[SevenNet-l3i5+D3(BJ) (machine-learned potential)] Ba2LaO3F in P4/nmm: enthalpy of formation = -3.15 eV per atom
[HSE06] orthorhombic NbVC in Cmmm (remark: doubtful: it includes the strain energy of another functional's geometry): enthalpy of formation = -0.56 eV per atom
[BEEF-vdW] tetragonal VPO5 (vanadyl phosphate) in P4/nmm: theoretical minimum direct band gap = 1.622 eV
[r2SCAN] orthorhombic SrCaMgAsSb in Cmc21: bulk modulus B = 41 GPa
[r2SCAN+D3(BJ)] orthorhombic VMo2TaS8 in Pmm2, +1.5% shear, axes [010] and [100] (remark: without LO-TO splitting): maximum zone-center phonon frequency (no LO-TO splitting) = 430 1/cm
[PBEsol] CaRuNiO6 in P312, on the lattice of BaRuNiO6: N(E) within ~0.2 eV of EF = 0.448 states/eV per atom, spin polarization near EF = 83.61 %, maximum local spin moment = 0.939 μ_B
[PET-OMat-S (machine-learned potential)] NaCl-type barium oxide, -0.5% equibiaxial strain in (001): mean atomic volume = 21.9 Å³/atom
[PBEsol] TiIrCoAl in F-43m (remark: doubtful: the average over energy may be far from the value at the Fermi level itself, and can even change the other way): N(E) within ~0.2 eV of EF = 0.384 states/eV per atom, spin polarization near EF = 72.66 %
[PBEsol] rhombohedral LiTaN2 in R-3m: lowest zone-center optical phonon frequency (negative if imaginary) = 128.4 1/cm, mean high-frequency relative permittivity = 9.827, isotropically averaged refractive index n(λ → ∞) = 3.135
[SCAN] TaNbInC in P-3m1: mean atomic volume = 15.5 Å³/atom
[PBEsol] rhombohedral Ti2YS in R3m, keeping the Ti2InS lattice: N(E) within ~0.2 eV of EF = 0.947 states/eV per atom, average electron speed at the Fermi level = 2.268 10⁵ m/s
[PBEsol] orthorhombic PdRhCo3 in Cmmm: ρ_calc = 10.67 g/cm^3, mean distance to the closest neighbouring atom = 2.486 Å, cell parameter a = 3.690 Å, lattice parameter b = 17.54 Å, lattice constant c = 3.713 Å, mean nearest-neighbour (NN) distance of rhodium for a coordination number of 12 = 2.647 Å
[LAK] TiCu2Si in F-43m: N(E) within ~0.2 eV of EF = 0.547 states/eV per atom, average electron speed at the Fermi level = 3.483 10⁵ m/s
[PBEsol] MgB2GeN4 in I-42m, at 8 GPa (remark: without LO-TO splitting): maximum zone-center phonon frequency (no LO-TO splitting) = 951 1/cm
[PBEsol] BaSr2NiO4 in C2/c: mean atomic volume = 16.0 Å³/atom
[LDA] tetragonal WRuNi2 in I4/mmm: enthalpy of formation = -0.05 eV per atom